First-principles data

When the (111) surface of bcc Fe (space group Im-3m) (4.0 Å film) is calculated with AM05, the net magnetization is 2.6 Bohr magnetons per atom. When the (100) surface of TiVO4 (space group I-4m2) (5.6 Å film) is calculated with r²SCAN, the net magnetization is 0.2 Bohr magnetons per atom. We ran PBE+rVV10L on Mn3Fe2RuAs3 (space group Amm2, #38) and found that its net magnetization is 1.4 Bohr magnetons per atom. We ran LDA on B2 CoFe (space group Pm-3m) and found that its net magnetization is 2.2 Bohr magnetons per atom. Experimentally, it has a saturation moment per atom of 2.5 μB (ordered CsCl type, 298 K, atomically ordered, approximate value). We ran PBE on the (001) surface of MnTe2 (space group Fd-3m) (5.5 Å film) and found that its net magnetization is 1.0 Bohr magnetons per atom. We ran PBE on a film with its surfaces parallel to the (110) planes of CoAl (ca. 10 Å thick, outermost aluminum exchanged for platinum) and found that its net magnetization is 0.5 Bohr magnetons per atom. We ran revPBE on the (0001) surface of hcp Ni (space group P63/mmc) (18.4 Å film) and found that its net magnetization is 0.7 Bohr magnetons per atom. We ran vdW-DF-cx on PdNi2 (space group P-3m1) and found that its net magnetization is 0.5 Bohr magnetons per atom. When a (100) film of Ni2Ag3 (about 8 Å thick) is calculated with PBE, the net magnetization is 0.1 Bohr magnetons per atom. We ran SCAN on MnBiSe2I (space group C2/m, #12) and found that its net magnetization is 1.0 Bohr magnetons per atom. When MgNiO2 (space group R-3m, #166) is calculated with LDA, the net magnetization is 0.5 Bohr magnetons per atom. We ran PW91 on a film with its surfaces parallel to the (111) planes of Co (ca. 8 Å thick, outermost cobalt exchanged for gold) and found that its net magnetization is 0.8 Bohr magnetons per atom. When β-FeB (space group Pnma, #62) is calculated with PBE, the net magnetization is 0.6 Bohr magnetons per atom. Experimentally, it has a saturation moment per atom of 0.56 μB (extrapolated to 0 K). When a Li2MnCoAs2(001) slab (space group P-4m2, #115) (film 12.5 angstroms in thickness) is calculated with PBE (remark: doubtful), the net magnetization is 0.2 Bohr magnetons per atom. We ran r²SCAN on the (11-20) surface of CoNi (space group P-6m2) (4.9 Å film) and found that its net magnetization is 1.4 Bohr magnetons per atom. We ran LDA on a 2D slab of Cr2SbBr2I (space group Pmm2, #25) (layer number N = 1) and found that its net magnetization is 1.1 Bohr magnetons per atom.